Simulation summary

## L12 Pt3Ge
r2SCAN meta-GGA results
cell volume per atom: 15.2 Å³ per atom